DFT results

Q: What does HSE06 hybrid DFT give for the carbon interstitial (C_i) in the vicinity of the SiO2–4H-SiC(1-100) interface (3.9 Å into the 4H-SiC from interface 1, bonded to 1 C + 2 Si at charge +2, bonded to 1 C + 3 Si at charge -2) (remark: one site in one model; this method missed its lab check; includes rebonding)?
A: The E_vert(0 → -1) − EV in 4H-SiC is 3.58 eV, the structural relaxation energy after vertical charging, q = 0 to q = -1 is 1.08 eV, the E_vert(-1 → 0) − EV in 4H-SiC is 1.91 eV, the structural relaxation energy after vertical charging, q = -1 to q = 0 is 0.59 eV and the ΔQ = (Σ mi ΔR_i²)^½ between charge states 0 and -1 is 4.4 amu^½ Å.